First-principles data

We ran DFT (r2SCAN) on Zr_Ca in CaYSc2Se4 (P2/m) (1/4 substitution) and found that its density of states within about 0.4 eV of the Fermi level is 0.506 states/eV per atom.
We ran HSEsol on Nb_Ta in ScTa2Fe9 (C2/m) (1/6 substitution) and found that its density of states within about 0.4 eV of the Fermi level is 0.399 states/eV per atom, its spin polarisation near the Fermi level is 5.96 %, its net spin moment of the cell is 57.52 μB and its largest spin moment on one atom is 2.800 μB.